Relaxed structures from a DFT study of Ag on Ge's site at the 30° Shockley partial in Ge (Fd-3m)

They can include metastable forms and reference structures, such as a clean host or a free molecule. Learned potentials proposed many of the starting structures, and made any amorphous part.

The defect in the dipole's cell (AgGe575, charge -1), relaxed in r2SCAN:
576
Lattice="21.4749 -19.7064 0.976 20.3655 19.7064 -0.8394 0 0 16.0607" pbc="T T T"
Ge 12.51 9.428 -0.347
Ge 28.774 10.245 -0.271
Ge 17.223 6.149 -0.167
Ge 26.499 6.954 -0.177
Ge 19.522 9.421 -0.156
Ge 26.473 9.405 -0.193
Ge 14.848 10.249 -0.227
Ge 14.865 12.722 -0.214
Ge 17.28 3.69 -0.095
Ge 24.252 3.681 -0.069
Ge 24.192 6.136 -0.13
Ge 19.546 6.962 -0.136
Ge 21.843 10.235 -0.147
Ge 21.847 12.694 -0.122
Ge 17.206 13.534 -0.138
Ge 24.165 13.512 -0.145
Ge 17.259 16 -0.064
Ge 24.202 15.969 -0.081
Ge 21.947 2.859 -0.049
Ge 19.608 16.813 -0.034
Ge 19.748 -0.416 0.088
Ge 15.2 0.406 0.073
Ge 22.048 0.403 0.069
Ge 12.936 -0.43 0.153
Ge 12.969 -2.902 0.287
Ge 26.892 -2.872 0.267
Ge 31.619 -3.662 0.418
Ge 10.746 -6.305 0.463
Ge 31.619 -6.133 0.509
Ge 10.74 -3.898 0.459
Ge 8.41 -7.029 0.587
Ge 6.139 -2.898 0.7
Ge 33.905 -2.746 0.672
Ge 6.205 -0.412 0.874
Ge 3.949 0.426 0.971
Ge 41.288 -0.422 1.113
Ge 39.002 0.418 1.156
Ge 4.234 2.884 1.199
Ge 6.603 3.685 1.278
Ag 34.273 -0.383 1.371
Ge 6.648 6.152 1.364
Ge 34.578 3.735 1.509
Ge 34.584 6.18 1.546
Ge 8.997 6.94 1.575
Ge 11.342 10.279 1.631
Ge 13.712 6.14 1.74
Ge 29.968 6.996 1.689
Ge 29.946 9.437 1.704
Ge 9.602 -0.655 1.793
Ge 11.436 2.811 1.75
Ge 32.298 2.875 1.781
Ge 13.756 3.674 1.829
Ge 27.674 6.142 1.818
Ge 16.039 6.966 1.822
Ge 16.024 9.433 1.793
Ge 18.354 10.246 1.846
Ge 25.315 10.223 1.822
Ge 25.312 12.674 1.842
Ge 18.461 2.864 1.937
Ge 25.427 2.86 1.939
Ge 20.774 3.681 1.946
Ge 27.724 3.687 1.882
Ge 20.714 6.138 1.882
Ge 23.029 6.953 1.876
Ge 23.002 9.408 1.857
Ge 18.364 12.709 1.87
Ge 20.694 13.521 1.894
Ge 25.561 0.403 2.032
Ge 20.744 15.981 1.964
Ge 23.071 16.805 1.95
Ge 16.288 -0.42 2.133
Ge 23.258 -0.419 2.066
Ge 30.125 -0.395 2.078
Ge 11.75 0.383 2.133
Ge 18.588 0.409 2.092
Ge 18.768 -16.812 2.189
Ge 21.089 -15.985 2.171
Ge 21.141 -13.525 2.248
Ge 21.067 -3.691 2.208
Ge 16.421 -2.876 2.225
Ge 23.38 -2.875 2.213
Ge 16.522 -12.693 2.308
Ge 23.465 -12.71 2.261
Ge 16.523 -10.242 2.334
Ge 23.479 -10.248 2.294
Ge 18.834 -9.421 2.292
Ge 25.807 -9.437 2.339
Ge 18.81 -6.966 2.278
Ge 25.793 -6.974 2.321
Ge 14.171 -6.167 2.348
Ge 21.124 -6.147 2.267
Ge 14.128 -3.713 2.291
Ge 28.084 -3.691 2.318
Ge 28.12 -6.156 2.397
Ge 9.581 -3.012 2.432
Ge 30.399 -2.835 2.368
Ge 30.49 -10.28 2.503
Ge 11.897 -9.465 2.462
Ge 11.881 -7.026 2.482
Ge 32.83 -6.939 2.55
Ge 7.254 -6.222 2.612
Ge 32.297 0.527 2.604
Ge 35.163 -6.091 2.73
Ge 7.276 -3.783 2.652
Ge 35.16 -3.59 2.722
Ge 7.58 0.373 2.798
Ge 37.546 -2.852 2.904
Ge 2.835 -0.429 2.973
Ge 0.554 0.418 3.029
Ge 37.78 -0.383 3.128
Ge 35.548 0.597 3.3
Ge 7.804 2.822 3.267
Ge 35.726 3.006 3.527
Ge 10.177 6.081 3.619
Ge 33.434 7.003 3.575
Ge 10.175 3.584 3.683
Ge 31.121 3.856 3.713
Ge 31.102 6.268 3.707
Ge 12.511 6.944 3.719
Ge 12.511 9.431 3.666
Ge 28.791 10.229 3.74
Ge 17.218 6.143 3.847
Ge 26.511 6.96 3.831
Ge 26.48 9.412 3.819
Ge 14.842 10.27 3.777
Ge 14.849 12.753 3.781
Ge 14.951 2.855 3.881
Ge 28.884 2.873 3.89
Ge 17.274 3.682 3.922
Ge 24.259 3.679 3.941
Ge 24.203 6.135 3.881
Ge 19.541 6.959 3.879
Ge 19.522 9.42 3.855
Ge 21.844 10.235 3.865
Ge 21.855 12.695 3.888
Ge 17.195 13.545 3.87
Ge 24.176 13.511 3.866
Ge 17.235 16.014 3.935
Ge 24.223 15.971 3.926
Ge 28.9 0.402 4.037
Ge 21.954 2.86 3.964
Ge 19.586 16.817 3.979
Ge 19.797 -0.414 4.09
Ge 26.634 -0.422 4.102
Ge 15.076 0.402 4.12
Ge 22.096 0.405 4.07
Ge 22.223 -16.816 4.168
Ge 24.562 -15.987 4.192
Ge 17.669 -15.936 4.231
Ge 17.593 -3.696 4.232
Ge 24.558 -3.698 4.246
Ge 19.896 -2.87 4.204
Ge 12.77 -0.456 4.23
Ge 17.687 -13.492 4.298
Ge 24.621 -13.526 4.272
Ge 19.998 -12.684 4.266
Ge 26.961 -12.715 4.337
Ge 19.999 -10.231 4.298
Ge 22.316 -9.42 4.298
Ge 15.344 -6.975 4.343
Ge 22.292 -6.964 4.285
Ge 17.649 -6.15 4.288
Ge 24.612 -6.155 4.312
Ge 12.971 -2.905 4.308
Ge 26.872 -2.871 4.284
Ge 13.068 -10.272 4.437
Ge 26.986 -10.245 4.362
Ge 15.366 -9.425 4.353
Ge 29.334 -6.944 4.432
Ge 31.682 -3.577 4.45
Ge 29.325 -9.429 4.482
Ge 10.699 -6.177 4.486
Ge 31.67 -6.076 4.523
Ge 10.683 -3.714 4.49
Ge 8.407 -7.029 4.602
Ge 6.184 -2.929 4.704
Ge 34.075 -2.801 4.805
Ge 6.404 -0.462 4.819
Ge 4.104 0.406 4.933
Ge 41.204 -0.418 5.144
Ge 32.274 0.661 5.106
Ge 38.907 0.428 5.201
Ge 4.258 2.875 5.201
Ge 34.444 -0.372 5.275
Ge 6.619 3.678 5.272
Ge 6.659 6.149 5.368
Ge 34.576 3.831 5.539
Ge 34.584 6.252 5.583
Ge 9.004 6.941 5.584
Ge 11.344 10.281 5.644
Ge 32.285 3.026 5.669
Ge 29.945 9.444 5.745
Ge 11.407 2.792 5.78
Ge 13.74 3.655 5.849
Ge 13.702 6.128 5.759
Ge 27.665 6.15 5.84
Ge 16.032 6.962 5.832
Ge 29.959 7.006 5.752
Ge 16.02 9.432 5.796
Ge 25.314 10.219 5.837
Ge 18.466 2.864 5.948
Ge 27.712 3.696 5.887
Ge 20.717 6.138 5.892
Ge 23.031 6.952 5.885
Ge 23.002 9.406 5.869
Ge 18.353 10.243 5.854
Ge 18.367 12.708 5.871
Ge 25.307 12.669 5.862
Ge 20.698 13.521 5.899
Ge 30.225 -0.37 5.997
Ge 25.418 2.863 5.963
Ge 20.777 3.682 5.957
Ge 20.75 15.982 5.964
Ge 23.081 16.807 5.951
Ge 16.326 -0.421 6.098
Ge 23.22 -0.419 6.119
Ge 18.616 0.409 6.074
Ge 25.508 0.408 6.102
Ge 18.757 -16.81 6.222
Ge 21.083 -15.983 6.194
Ge 21.063 -3.69 6.228
Ge 16.425 -2.877 6.231
Ge 23.374 -2.873 6.233
Ge 21.135 -13.523 6.266
Ge 16.534 -12.672 6.325
Ge 23.461 -12.702 6.28
Ge 23.481 -10.241 6.31
Ge 18.838 -9.412 6.311
Ge 18.81 -6.96 6.301
Ge 25.803 -6.962 6.334
Ge 21.122 -6.145 6.286
Ge 14.134 -3.716 6.312
Ge 28.099 -3.666 6.327
Ge 11.579 0.356 6.255
Ge 16.528 -10.227 6.353
Ge 25.811 -9.427 6.357
Ge 11.885 -7.032 6.445
Ge 14.177 -6.17 6.356
Ge 28.134 -6.136 6.409
Ge 30.431 -2.81 6.393
Ge 30.494 -10.278 6.517
Ge 11.897 -9.469 6.45
Ge 32.833 -6.937 6.573
Ge 7.248 -6.23 6.633
Ge 9.55 -3.004 6.581
Ge 7.255 -3.792 6.7
Ge 35.176 -6.134 6.775
Ge 35.209 -3.657 6.843
Ge 37.577 -2.871 6.948
Ge 2.894 -0.425 6.918
Ge 7.402 0.41 6.917
Ge 0.605 0.418 6.986
Ge 37.748 -0.402 7.22
Ge 9.536 -0.651 7.253
Ge 7.769 2.844 7.299
Ge 35.45 0.458 7.375
Ge 35.663 2.923 7.503
Ge 10.169 6.085 7.637
Ge 33.426 7.033 7.612
Ge 10.157 3.591 7.703
Ge 31.153 3.723 7.745
Ge 31.133 6.179 7.731
Ge 12.506 6.943 7.734
Ge 12.513 9.427 7.68
Ge 26.473 9.407 7.837
Ge 14.851 10.245 7.795
Ge 28.774 10.246 7.758
Ge 14.874 12.718 7.807
Ge 14.967 2.854 7.893
Ge 28.869 2.895 7.901
Ge 17.281 3.689 7.932
Ge 17.225 6.149 7.856
Ge 24.191 6.138 7.9
Ge 19.547 6.962 7.89
Ge 26.498 6.957 7.852
Ge 19.523 9.422 7.867
Ge 21.845 10.234 7.879
Ge 21.848 12.694 7.902
Ge 17.216 13.524 7.885
Ge 24.166 13.51 7.881
Ge 24.202 15.968 7.944
Ge 29.05 0.445 8.004
Ge 21.945 2.861 7.982
Ge 24.249 3.684 7.961
Ge 17.275 15.985 7.958
Ge 19.619 16.809 7.992
Ge 19.745 -0.415 8.121
Ge 26.749 -0.411 8.087
Ge 15.202 0.405 8.103
Ge 22.042 0.405 8.103
Ge 22.239 -16.818 8.177
Ge 24.577 -15.991 8.195
Ge 19.885 -2.869 8.222
Ge 12.938 -0.431 8.183
Ge 17.619 -15.975 8.253
Ge 17.663 -13.518 8.318
Ge 24.628 -13.529 8.279
Ge 19.982 -12.701 8.284
Ge 26.968 -12.723 8.346
Ge 19.994 -10.242 8.313
Ge 22.314 -9.424 8.315
Ge 22.296 -6.965 8.299
Ge 17.637 -6.146 8.306
Ge 24.619 -6.149 8.325
Ge 17.583 -3.691 8.25
Ge 24.565 -3.689 8.258
Ge 12.97 -2.903 8.317
Ge 26.887 -2.866 8.298
Ge 26.988 -10.251 8.375
Ge 15.36 -9.424 8.373
Ge 15.332 -6.975 8.363
Ge 29.327 -6.947 8.449
Ge 13.046 -10.233 8.466
Ge 29.324 -9.432 8.496
Ge 10.748 -6.307 8.494
Ge 31.662 -6.088 8.545
Ge 10.741 -3.9 8.489
Ge 31.664 -3.591 8.485
Ge 8.41 -7.029 8.617
Ge 6.141 -2.901 8.726
Ge 34.039 -2.825 8.868
Ge 6.21 -0.414 8.893
Ge 3.958 0.426 8.987
Ge 41.305 -0.425 9.126
Ge 39.024 0.419 9.18
Ge 4.238 2.884 9.227
Ge 6.606 3.685 9.306
Ge 34.27 -0.384 9.384
Ge 6.65 6.153 9.393
Ge 34.57 3.768 9.556
Ge 34.585 6.207 9.589
Ge 8.998 6.94 9.604
Ge 29.956 7.015 9.733
Ge 29.941 9.452 9.743
Ge 11.346 10.271 9.659
Ge 9.601 -0.656 9.82
Ge 11.437 2.809 9.779
Ge 32.266 2.995 9.787
Ge 13.713 6.137 9.769
Ge 16.042 6.959 9.847
Ge 16.028 9.422 9.816
Ge 13.756 3.671 9.858
Ge 27.715 3.699 9.916
Ge 20.713 6.141 9.912
Ge 27.667 6.153 9.854
Ge 23.028 6.955 9.907
Ge 23.001 9.41 9.887
Ge 18.358 10.238 9.872
Ge 25.314 10.224 9.853
Ge 18.372 12.699 9.896
Ge 25.31 12.675 9.872
Ge 20.7 13.516 9.921
Ge 18.46 2.866 9.968
Ge 25.42 2.865 9.973
Ge 20.774 3.683 9.977
Ge 20.752 15.975 9.993
Ge 23.077 16.803 9.977
Ge 23.249 -0.417 10.103
Ge 30.099 -0.392 10.083
Ge 18.587 0.411 10.126
Ge 25.547 0.409 10.073
Ge 18.771 -16.816 10.225
Ge 21.092 -15.986 10.201
Ge 21.063 -3.69 10.238
Ge 23.374 -2.873 10.243
Ge 16.288 -0.418 10.166
Ge 11.749 0.382 10.162
Ge 21.14 -13.527 10.278
Ge 16.526 -12.687 10.345
Ge 23.466 -12.709 10.291
Ge 23.48 -10.247 10.324
Ge 18.835 -9.419 10.324
Ge 18.81 -6.965 10.31
Ge 25.797 -6.969 10.349
Ge 21.122 -6.146 10.297
Ge 14.128 -3.71 10.323
Ge 28.083 -3.681 10.347
Ge 16.42 -2.874 10.256
Ge 16.524 -10.237 10.368
Ge 25.809 -9.433 10.37
Ge 14.171 -6.164 10.381
Ge 28.125 -6.147 10.429
Ge 30.405 -2.824 10.425
Ge 32.257 0.634 10.421
Ge 30.493 -10.28 10.533
Ge 11.894 -9.457 10.506
Ge 11.88 -7.019 10.52
Ge 9.58 -3.013 10.462
Ge 32.841 -6.949 10.588
Ge 7.254 -6.223 10.644
Ge 7.275 -3.783 10.682
Ge 35.191 -6.161 10.783
Ge 7.576 0.371 10.825
Ge 35.236 -3.693 10.854
Ge 37.609 -2.896 10.953
Ge 2.858 -0.431 10.988
Ge 0.585 0.415 11.041
Ge 37.908 -0.436 11.176
Ge 35.649 0.387 11.303
Ge 7.802 2.819 11.296
Ge 35.705 2.872 11.502
Ge 10.176 6.077 11.648
Ge 33.436 6.999 11.623
Ge 10.173 3.581 11.712
Ge 31.098 6.28 11.747
Ge 12.511 6.936 11.748
Ge 12.513 9.42 11.697
Ge 31.112 3.871 11.765
Ge 14.852 10.234 11.81
Ge 28.788 10.232 11.781
Ge 14.871 12.701 11.827
Ge 14.951 2.856 11.912
Ge 28.878 2.884 11.921
Ge 17.217 6.144 11.878
Ge 24.201 6.138 11.915
Ge 19.541 6.96 11.91
Ge 26.508 6.964 11.869
Ge 19.521 9.42 11.888
Ge 26.477 9.415 11.853
Ge 21.844 10.236 11.897
Ge 21.855 12.695 11.921
Ge 17.211 13.514 11.906
Ge 24.176 13.512 11.898
Ge 21.954 2.863 11.997
Ge 17.273 3.683 11.953
Ge 24.259 3.682 11.978
Ge 17.262 15.974 11.991
Ge 24.223 15.972 11.959
Ge 19.604 16.804 12.014
Ge 19.795 -0.412 12.124
Ge 26.651 -0.416 12.128
Ge 22.094 0.407 12.107
Ge 28.922 0.413 12.07
Ge 22.229 -16.818 12.197
Ge 24.565 -15.988 12.22
Ge 19.895 -2.869 12.236
Ge 15.074 0.403 12.152
Ge 17.639 -15.985 12.261
Ge 17.672 -13.527 12.329
Ge 24.622 -13.527 12.301
Ge 19.986 -12.704 12.296
Ge 19.992 -10.245 12.327
Ge 22.31 -9.428 12.328
Ge 22.289 -6.97 12.313
Ge 24.609 -6.157 12.34
Ge 17.649 -6.15 12.319
Ge 17.593 -3.695 12.264
Ge 24.552 -3.698 12.272
Ge 12.969 -2.903 12.339
Ge 26.864 -2.869 12.311
Ge 12.767 -0.455 12.262
Ge 26.961 -12.717 12.366
Ge 26.985 -10.247 12.391
Ge 15.366 -9.424 12.386
Ge 15.344 -6.974 12.375
Ge 13.07 -10.273 12.476
Ge 29.324 -9.434 12.511
Ge 29.332 -6.95 12.462
Ge 10.696 -6.172 12.521
Ge 10.681 -3.71 12.523
Ge 31.689 -3.599 12.491
Ge 8.404 -7.025 12.638
Ge 31.67 -6.093 12.555
Ge 6.184 -2.929 12.736
Ge 34.086 -2.852 12.859
Ge 6.403 -0.462 12.851
Ge 4.101 0.404 12.966
Ge 32.356 0.608 12.996
Ge 41.278 -0.431 13.163
Ge 39.015 0.416 13.215
Ge 4.257 2.873 13.232
Ge 34.516 -0.434 13.312
Ge 6.617 3.675 13.302
Ge 6.657 6.144 13.398
Ge 34.606 3.739 13.552
Ge 34.6 6.185 13.602
Ge 9.002 6.934 13.613
Ge 32.305 2.964 13.672
Ge 11.341 10.267 13.673
Ge 11.405 2.792 13.811
Ge 13.701 6.127 13.791
Ge 29.965 6.996 13.799
Ge 16.022 9.424 13.839
Ge 29.947 9.438 13.783
Ge 13.738 3.655 13.88
Ge 27.719 3.696 13.927
Ge 20.715 6.14 13.926
Ge 27.667 6.149 13.874
Ge 16.032 6.957 13.869
Ge 23.029 6.954 13.919
Ge 22.999 9.408 13.902
Ge 18.354 10.239 13.892
Ge 25.312 10.221 13.871
Ge 18.37 12.702 13.918
Ge 25.305 12.671 13.896
Ge 20.7 13.519 13.936
Ge 30.29 -0.381 13.993
Ge 18.464 2.866 13.981
Ge 25.424 2.862 13.996
Ge 20.776 3.683 13.99
Ge 20.755 15.978 14.006
Ge 23.083 16.807 13.987
Ge 16.324 -0.42 14.13
Ge 23.235 -0.419 14.149
Ge 18.614 0.411 14.107
Ge 25.53 0.406 14.135
Ge 18.766 -16.818 14.248
Ge 21.086 -15.984 14.221
Ge 21.136 -13.526 14.295
Ge 23.461 -12.705 14.309
Ge 23.478 -10.244 14.339
Ge 18.836 -9.421 14.341
Ge 18.809 -6.966 14.33
Ge 21.121 -6.148 14.316
Ge 14.133 -3.715 14.343
Ge 21.064 -3.691 14.257
Ge 28.085 -3.673 14.346
Ge 16.424 -2.877 14.262
Ge 23.375 -2.874 14.263
Ge 11.575 0.357 14.287
Ge 16.532 -12.691 14.353
Ge 16.526 -10.24 14.382
Ge 25.808 -9.432 14.386
Ge 25.798 -6.967 14.362
Ge 14.176 -6.169 14.387
Ge 28.127 -6.145 14.437
Ge 30.412 -2.831 14.414
Ge 30.49 -10.287 14.548
Ge 11.897 -9.469 14.484
Ge 11.884 -7.031 14.477
Ge 32.828 -6.956 14.607
Ge 9.547 -3 14.613
Ge 7.245 -6.226 14.667
Ge 7.253 -3.789 14.733
Ge 35.181 -6.175 14.795
Ge 35.196 -3.719 14.889
Ge 37.571 -2.89 14.971
Ge 2.898 -0.424 14.961
Ge 0.61 0.413 15.033
Ge 7.395 0.411 14.954
Ge 37.846 -0.422 15.182
Ge 9.531 -0.648 15.288
Ge 7.766 2.845 15.331
Ge 35.573 0.329 15.431
Ge 35.687 2.827 15.528
Ge 33.437 7.002 15.625
Ge 10.155 3.591 15.734
Ge 10.167 6.086 15.669
Ge 31.195 3.651 15.787
Ge 31.155 6.126 15.758
Ge 12.505 6.944 15.766
Ge 14.966 2.855 15.924
Ge 28.889 2.88 15.93
Ge 29.111 0.434 16.03
Ge 26.792 -0.417 16.112
Ge 22.235 -16.821 16.207
Ge 24.572 -15.996 16.225
Ge 17.612 -15.986 16.276
Ge 17.667 -13.528 16.347
Ge 24.622 -13.537 16.309
Ge 19.983 -12.704 16.313
Ge 19.994 -10.245 16.343
Ge 22.314 -9.426 16.345
Ge 22.297 -6.966 16.329
Ge 17.637 -6.15 16.335
Ge 17.585 -3.694 16.28
Ge 24.568 -3.69 16.288
Ge 19.887 -2.872 16.252
Ge 26.96 -12.736 16.376
Ge 26.975 -10.269 16.404
Ge 15.36 -9.431 16.4
Ge 15.332 -6.98 16.391
Ge 24.62 -6.151 16.355
Ge 13.051 -10.255 16.486
Ge 29.306 -9.458 16.525
Ge 29.3 -6.984 16.476
